First-principles data

HSE06 predicts that PbI₄ [I4̄2m, #121] has a theoretical Eg^dir of 0.98 eV. HSE06 gives Pb₂InTaO₆ [R3, #146] a theoretical Eg^dir of 4.05 eV, a theoretical Eg^SOC of 3.80 eV, a calculated density of 9.62 g/cm^3 and a signed distance to the hull of all other phases (positive above) of 46 meV atom⁻¹. HSE06 gives Na2HfCl6 [P-31m] a theoretical Eg^dir of 5.55 eV. HSE06+D3 predicts that Hg₂SeBr₂ [I4̄m2, #119] has a theoretical Eg^dir of 1.31 eV, a calculated density of 6.91 g/cm^3 and a signed distance to the hull of all other phases (positive above) of 60 meV atom⁻¹. HSE06 predicts that Hg₂SnSe₄ [I4̄, #82] has a theoretical Eg^dir of 1.01 eV. As measured, AgAsS2 (phase not stated) has a smallest direct gap of 2.14 eV (293 K, photoconductivity spectral maximum). HSE06 gives AgAsS₂ [Cmc2₁, #36] a theoretical Eg^dir of 1.51 eV. HSE06 predicts that β-GeTe has a theoretical Eg^dir of 0.47 eV. PBE0 gives Cs₂HfF₆ [Fm3̄m, #225] a theoretical Eg^dir of 9.98 eV and a calculated density of 4.45 g/cm^3. HSE06 predicts that NaAgWO₄ [P2₁, #4] has a theoretical Eg^dir of 3.59 eV. In experiments on CuI (F-43m), the band gap is 2.95 eV (298 K). HSE06 predicts that CuI-IV has a theoretical Eg^dir of 2.97 eV. HSE06 predicts that Cs₂LiAlCl₆ [Fm3̄m, #225] has a theoretical Eg^dir of 5.39 eV. HSE06 predicts that BaAg₂S₂ [I4₁/amd, #141] has a theoretical Eg^dir of 3.20 eV. Measurements on NaSbSe2 (Fm-3m) find a band gap of 1.3 eV (298 K, approximate). r2SCAN predicts that NaSbSe2 [Pm] has a theoretical Eg^dir of 0.32 eV. HSE06 gives In₄N₂S₃ [C2/m, #12] a theoretical Eg^dir of 1.57 eV. HSE06 predicts that LuMgF5 [Pmma] has a theoretical Eg^dir of 8.00 eV. HSE06 predicts that RbLiSO4 [I-4] has a theoretical Eg^dir of 6.89 eV, a calculated density of 2.63 g/cm^3 and a signed distance to the hull of all other phases (positive above) of 28 meV atom⁻¹.